Calculated properties

aqueous half-reaction [CrO2F2] + 2 H2O + 3 H⁺ + 3 e⁻ ⇌ [CrF2(OH)(H2O)3] by PBE0-D3(BJ)/SMD//B3LYP-D4 with no outer waters (remark: the same calculation in ωB97M-V/SMD missed its lab check; the method's mean absolute error on like measurements is 0.38 V) -> E° vs SHE 1.55 V